We ran binary-encounter-Bethe (BEB) theory on Hartree-Fock orbitals with an ωB97M-V threshold on gaseous MoCl4(NMe2) (name: tetrachloro(dimethylamido)molybdenum) (remark: not checked against measurements; Hartree-Fock's electronic state may differ from DFT's) and found that its peak total electron-impact ionisation cross-section is 23.6 Å² and its incident electron energy at maximum ionization cross section is 74 eV.
When a free-standing (11-20) film of 6 cation layers cut from α (corundum, R-3c) Al2O3 (indexed on a 4.8 × 4.8 × 13.0 Å cell, at -2% biaxial strain, bare) is calculated with r²SCAN+rVV10 (remark: not checked against measurements), the average cation Bader charge in cation layer 1 from the surface (averaged over both surfaces) is 2.50 e, the average cation Bader charge in cation layer 2 from the surface (averaged over both surfaces) is 2.51 e and the average cation Bader charge in cation layer 3 from the surface (averaged over both surfaces) is 2.52 e.
We ran PBEsol on the amorphous phase of FeSi2 (melt-quenched, begun with parallel moments) (remark: a learned potential made the glass) and found that its typical dNN(Fe–Fe) is 2.70 Å, its typical interatomic distance from iron to the closest silicon is 2.23 Å and its typical dNN(Si–Si) is 2.45 Å.
When a single N-for-O substitution in an amorphous oxide with cation composition In:Ga:Zn = 3:2:1 (at an O site originally bonded to Ga at 1.88 Å, Zn at 2.15 Å, In at 2.17 Å, Ga at 2.25 Å, Fermi level at the conduction band minimum, against ½N2 and ½O2) is calculated with DD-PBE0 (remark: a learned potential made the glass; not checked against measurements, and a related check on crystals missed; a single hole may be bound too weakly; one site in one model), the energy of formation for charge state 0 is 4.51 eV.
When a substitutional B impurity at the Si site (B_Si) in B31 NiSi is calculated with PBEsol (remark: not checked against measurements), the change in defect formation energy at -1.5% volumetric strain under hydrostatic deformation is -107 meV, the change in defect formation energy at +1.5% volumetric strain under hydrostatic deformation is 102 meV, the ΔEf at -2% biaxial strain in the (001) plane is -298 meV, the ΔEf at +2% biaxial strain in the (001) plane is 219 meV, the formation energy relative to the unstrained crystal at -1% strain under [100] uniaxial stress is 0 meV and the formation energy relative to the unstrained crystal at +1% strain under [100] uniaxial stress is 0 meV.
When the gas-phase reaction PH3 + H2O → PH2(OH) + H2 is calculated with ωB97M-V//PBE0-D3(BJ) (remark: not checked against measurements), the enthalpy of reaction at 298 K is 30.5 kJ/mol, the reaction Gibbs free energy at 298 K and 1 bar is 36 kJ/mol, the reaction Gibbs free energy at 500 K and 1 bar is 39 kJ/mol and the reaction Gibbs free energy at 700 K and 1 bar is 41 kJ/mol.
We ran B2GP-PLYP-D3(BJ)//ωB97X-D3(BJ) on the gas-phase dissociation GeEtCl → GeCl + C2H5 (remark: not checked against measurements) and found that its bond dissociation energy (BDE) at 0 K is 2.53 eV.
We ran ωB97M-V//ωB97X-D3(BJ) on gaseous MoCp2Cl (name: chlorobis(cyclopentadienyl)molybdenum) (remark: not checked against measurements) and found that its electron affinity at the fixed neutral geometry is 0.65 eV, its adiabatic electron affinity is 1.04 eV and its first VDE of the corresponding monoanion is 1.35 eV.
We ran transition-state theory on optB88-vdW//r²SCAN+rVV10 on the reaction Ru(dmbd)(CO)3 → Ru(dmbd)(CO)2* + CO* (Ru(dmbd)(CO)3 = tricarbonyl(2,3-dimethylbutadiene)ruthenium) at a full inhibitor layer of butanal (bound by butanal → C4H7O* + ½ H2; 5.6 per nm²) on clean TiN(100) surface (cell footprint 1.78 nm², gas pressure set to 10 Pa) (remark: not checked against measurements; a higher saddle may lie on the way; from a constrained structure, not a true saddle; the inhibitors move aside, over an unknown barrier; the true top may be higher; with estimated vibrations) and found that its lg(k/s⁻¹) for the reaction starting from the adsorbed state, 250 °C is -17.6.
We ran PBEsol ΔSCF on r²SCAN geometries on an O atom (bonded to 2 Hf at 1.93 to 2.15 Å and 1 Ta at 2.11 Å; 2.0 Å into the monoclinic HfO2(001) from the electrode's outer plane) in a stack of monoclinic-phase HfO2(001) capacitor with TaN(001) electrodes (remark: atoms' shifts narrowly missed their lab check; one small model of the interface; the stack has a lower, rebuilt form; the shift's zero is unsure by a few tenths of an eV) and found that its O 1s binding energy shift relative to the average in monoclinic HfO2(001) at 3 to 5.5 Å from the metal is -0.26 eV, its O 1s core-level shift in the initial-state approximation, relative to the average for atoms 3 to 5.5 Å from the metal in monoclinic HfO2(001) is -0.20 eV and its O 1s core-level shift (CLS), final-state part only, relative to the mean BE 3–5.5 Å from the metal in the monoclinic HfO2(001) layer is -0.06 eV.
When a Zn atom (bonded to 4 O and 1 H; to 5 O without the defect; 1.99 Å from the defect) at an O vacancy holding two H (charge 0; as two H on metals; the missing O was bonded to 3 In and 1 Zn; nearest metals Zn at 2.1 Å, In at 2.2 Å, In at 2.3 Å, In at 2.5 Å and Zn at 3.1 Å) in amorphous 4:2:3 indium-gallium-zinc oxide is calculated with LAK on r²SCAN geometries (remark: such values missed their lab check; a learned potential made the glass), the electric quadrupole interaction constant C_Q(⁶⁷Zn) is -21.8 MHz.
When a N–As defect pair (N_C–As_C) in diamond (C) (ground-state configuration in each charge state) is calculated with HSE06, the relaxation volume in charge state +1 with the Fermi level at the valence band maximum is 12.3 Å3, the relaxation volume at charge +1, Fermi level at the bottom of the conduction band is 13.1 Å3, the minimum dE_f/dε over defect orientations for biaxial tensile strain in the (001) plane, q = +1, EF at the VBM is -681 meV/%, the maximum dE_f/dε over defect orientations for biaxial tensile strain in the (001) plane, q = +1, EF at the VBM is -539 meV/%, the rate of change of the formation energy with uniaxial-stress tensile strain along [110], q = +1, Fermi energy at the valence band edge, lowest value over orientations is -430 meV/% and the upper limit over orientations of the formation energy vs. tensile strain slope, uniaxial stress along [110], charge +1, Fermi energy at the valence band edge is -244 meV/%.
We ran rev-vdW-DF2//r²SCAN+rVV10 on the reaction SiH2Cl2(g) → SiH2Cl* + Cl* (dissociative adsorption) at the two atoms of one dimer (bare Si and bare Si) on pseudomorphic Si0.75Ge0.25(001)-2×1 on the Si lattice (−1.0% strain), with co-adsorbed H on sites surrounding the reaction site (2.36 nm² surface cell) (remark: not checked against measurements; one random arrangement of the alloy) and found that its reactant adsorption energy (negative if bound) is -0.38 eV and its reaction energy from separated reactants to product is -2.19 eV.
When aqueous Si-N acid hydrolysis of Si(NH2)2F-NH2 (SiN cluster model) with H3O⁺ (explicit solvation by 3 further H2O, 1 mol dm⁻³ etchant, by an associative mechanism) is calculated with DLPNO-CCSD(T)/CBS//B3LYP-D4 plus ωB97M-V/SMD solvation (remark: this method missed its lab check; the change with temperature is unreliable; ωB97M-V's Si-N barriers are far below those from measured etch rates), the log10 of the pseudo-first-order Eyring rate constant per bond in s⁻¹ at 80 °C and 1 mol/L etchant is 4.7 and the log10 of the pseudo-first-order Eyring rate constant per bond in s⁻¹ at 160 °C and 1 mol/L etchant is 5.9.
We ran a mean-field microkinetic model on RPBE//rev-vdW-DF2 (worse than guessing on published processes) on thermal ALD of CoSi on Co/Si-terminated CoSi(100) from Co(iPr-dad)2, then SiH4, then H2 (doses: 10 Pa for 2 s then 100 Pa for 10 s then 100 Pa for 10 s, with 5 s purges, iPr-dad: 1,4-diisopropyl-1,4-diazabutadiene) (remark: this model missed its lab check; growth from the precursor alone may be false; the model has no sink for the precursor's carbon, so any that stays limits growth; no growth of CoSi; that may be false, as this functional puts deposition too far uphill) and found that its net Co GPC at 400 °C is 0.00 atoms/nm² and its net Si GPC at 400 °C is 0.00 atoms/nm².
When a slab model of the orthorhombic Pca21 Hf0.5Zr0.5O2 (101) surface (free-standing, 4 cation layers) ([001] polar axis, Hf and Zr on alternating atomic planes, coverage per 37 Å² of 1 OH⁻ (positive face) and 1 H⁺ (negative face)) is calculated with HSE06 on r²SCAN+rVV10 geometries (remark: not checked against measurements; sensitive to the arrangement of H), the electron potential energy in vacuum outside the positive polar surface minus that outside the negative one is -0.16 eV and the ionisation energy minus that of the adsorbate-free film (taken from the bulk valence band edge, mean of both sides) is -0.10 eV.
When polar orthorhombic (Pca21) HfO2 with In on 3.12% of the cation sites and Ta on 3.12% of the cation sites (stress-free, one quasi-random Hf30InTaO64 cell) is calculated with LDA (remark: not checked against measurements), the bulk modulus (Voigt–Reuss–Hill average) is 236 GPa and the polycrystalline shear modulus in the Hill approximation is 118 GPa.
When the gas-phase dissociative ionization e⁻ + ZnMe(SiCl3) → ZnMe + SiCl3⁺ + 2 e⁻ is calculated with B2GP-PLYP-D3(BJ)//ωB97X-D3(BJ) (remark: not checked against measurements), the minimum energy thermochemically required for the reaction at 0 K is 10.91 eV.
When the band of the symmetric N-H stretch of NH2 bonded to Si (one mode per cell) at the reacting site before the step N-MoF5* + N2H4 → N-MoF4(NHNH2)* + HF (earlier: MoF6 binds at N-H and loses F as HF; one surface proton had also moved) on β-Si3N4(0001) with 6.0 NH2/nm² and 6.0 NH/nm² (cell area 1.5 nm²) is calculated with PBEsol, the mean bond length ⟨r⟩ of the stretching bonds is 1.022 Å.
When an O atom (bonded to 2 Ga and 1 Zn at 1.82 to 1.99 Å) in InGaZnO4 in the amorphous phase (no defects, quench #1) is calculated with r2SCAN (remark: such values missed their lab check; a learned potential made the glass), the ¹⁷O C_Q is 5.35 MHz and the quadrupolar asymmetry is 0.89.
We ran B2GP-PLYP-D3(BJ)//ωB97X-D3(BJ) on the gas-phase dissociative ionization e⁻ + Ga(OMe)2 → Ga(OMe)⁺ + OCH3 + 2 e⁻ (remark: not checked against measurements) and found that its minimum energy thermochemically required for the reaction at 0 K is 10.64 eV.
We ran r²SCAN+rVV10//rev-vdW-DF2 on the cyclo[CH(SiH)CHCHCHCH](a) → cyclo[CH(Si)CHCHCHCH](a) + H(a) step on a NbSi2(10-12) slab with Si termination (remark: the same calculation in rev-vdW-DF2 missed its lab check) and found that its reaction barrier measured from the adsorbed reactant is 0.02 eV.
When normal O site near the interface of an amorphous HfO2 film on amorphous In3GaZn2O8 (1.7 Å into the amorphous In3GaZn2O8 from interface 1, total charge +1, reaction: O-H → H on another O, sought towards the channel's middle) is calculated with HISS (remark: one path at one site in one model; not checked against measurements), the Ea,fwd is 0.79 eV.
When the reaction H(g) → H(surface) on H adsorbed on clean Ni(110), coverage 23.6 nm⁻² (0.68 nm² surface cell) is calculated with rev-vdW-DF2//r²SCAN+rVV10 (remark: r2SCAN+rVV10 missed its lab check; its electronic state is in doubt), the average reaction energy from zero to this coverage is -2.79 eV.